Calculated properties

Formula & Space group & Functional & Result \\
\hline
Nb3GaN & Cmcm & r2SCAN meta-GGA & calculated density 8.29 g/cm³; signed distance to the hull of all other phases (positive above) 8 meV/atom; cohesive energy Ec 6.19 eV per atom; N(EF) 0.45 per eV per atom \\
CaGe & Cmcm & Meep, on r2SCAN & wire-grid polarization extinction ratio (PER) at 365 nm 33.0 dB; WGP transmittance T at λ = 365 nm 64 % \\